Calculated properties

Crystal & Symmetry & Theory & Result \\
\hline
FrRb2I3 & P-3m1 & r²SCAN+rVV10 & E$_f$ -1.70 eV atom⁻¹ \\
LiCeCl5 & C2/c & r2SCAN & E$_g$ (r2SCAN, no SOC) 1.69 eV \\